First-principles data

- Al2BP3 (P3m1), +2% uniaxial strain parallel to [0001]: r2SCAN meta-GGA E(ε) − E(0) 4.823 meV per atom, tension-positive uniaxial stress 4.423 GPa
- ordered Ta2W0.5Mo0.5 (P4/mmm): r2SCAN+rVV10 average DOS within approximately ±0.2 eV of the Fermi level 0.919 states/eV per atom
- Mg2YSi2 (P4/mmm): GGA-PBEsol (remark: without LO-TO splitting) highest-frequency Γ mode without LO–TO splitting 482 1/cm
- Ba2CdO3 (C2/c), constrained to the Ba2ZnO3 lattice: r2SCAN+D3(BJ) calculated Eg 2.83 eV
- NaRbBi2O4 (C2): SevenNet-0 (machine-learned potential) ΔEf -1.37 eV/atom
- TiPS (Immm): PET-OMat-S (machine-learned potential) (remark: without LO-TO splitting) highest-frequency Γ mode without LO–TO splitting 360 1/cm
- ordered Sn0.3Si0.7 (I-4m2), -1.5% uniaxial strain parallel to [110]: GGA-PBEsol (remark: without LO-TO splitting) highest-frequency Γ mode without LO–TO splitting 466 1/cm
- Nb8Hf (I4/mmm), constrained to the Nb8V lattice: r2SCAN meta-GGA average nearest-neighbour interatomic distance 2.777 angstrom, avg. NN distance at the Hf site (8 neighbors) 2.900 angstrom
- Ti3RuAl3Sn2 (P-62m): HISS calculated Eg 0.00 eV
- Na4H2O2BrCl (Pm): r2SCAN meta-GGA (remark: doubtful) harmonic mean of the directional hole effective masses 1.230 m₀
- RbGaH4 (F-43m): GAM ΔEf -0.12 eV/atom
- Ag3InGa2S6 (C2/m): r2SCAN meta-GGA V/N 21.6 Å³ per atom
- KBa2O6At (R-3): PET-MAD-S 1.6 (machine-learned potential) (remark: without LO-TO splitting) highest-frequency Γ mode without LO–TO splitting 649 1/cm
- TiNbSiC (P-3m1): GGA-PBEsol V/N 13.1 Å³ per atom
- Ca2LaTaO6 (R-3), (0001) in-plane biaxial strain of +1.6%, no out-of-plane cell relaxation: r2SCAN+rVV10 calculated Eg 4.07 eV
- TaMo (Fd-3m): GGA-PBEsol ΔEf -0.09 eV/atom
- Ag2CuBiO4 (P1): HSE06 hybrid DFT calculated Eg 0.00 eV
- Mg5ZnS2Te4 (P3m1), -1.2% isotropic strain within the (0001) plane: PET-MAD-S 1.6 (machine-learned potential) E(ε) − E(0) 2.159 meV per atom, average in-plane stress (tensile positive) -1.006 GPa
- BaZn2GeAl (I4mm): HSE06 hybrid DFT average DOS within approximately ±0.2 eV of the Fermi level 0.249 states/eV per atom, Hill shear modulus 41.07 GPa, polycrystalline Young's modulus (Hill) 97.83 GPa, single-crystal elastic constant C11 98.22 GPa, single-crystal elastic constant C12 22.44 GPa, single-crystal elastic constant C13 34.50 GPa
- NiAuIn4 (P4/mmm): vdW-DF-cx (remark: doubtful: the cell and its end members may not have kept one structure) energy relative to the composition-weighted average of AuIn2 and NiIn2 in their Fm-3m forms 5.816 meV per atom
- ordered Ba0.5Sr0.5Te (R3m): r2SCAN meta-GGA (remark: without LO-TO splitting) highest-frequency Γ mode without LO–TO splitting 141 1/cm
- Cs4SiCN4 (C2/m): r2SCAN meta-GGA d_avg (Cs site to first-shell neighbours) 3.259 angstrom
- ordered ZrSe0.75S0.25 (I4mm): PET-OMAD-S (machine-learned potential) Hill shear modulus 42.79 GPa, polycrystalline Young's modulus (Hill) 109.4 GPa, largest normal-mode wavenumber at the simulation cell's Brillouin-zone center 278.5 1/cm, energy relative to the composition-weighted average of ZrS and ZrSe in their P4/nmm forms 13.50 meV per atom, Poisson's ratio from the Hill-averaged bulk and shear moduli 0.278, polycrystalline P-wave velocity 4.510 km/s
- kesterite-type Cu2ZnGeTe4, -1% uniaxial strain parallel to [100]: r2SCAN meta-GGA lattice constant c 12.03 angstrom, ρ 5.938 g/cm^3, average nearest-neighbour interatomic distance 2.577 angstrom, distance from tellurium to the closest atom in its first coordination shell 2.552 angstrom, first-shell Te bond distance (max.) 2.644 angstrom, avg. transverse strain εT 0.356 % [experimental value: unstrained Cu2ZnGeTe4 (stannite, I-42m): density 6.067 g/cm³ (300 K, X-ray)]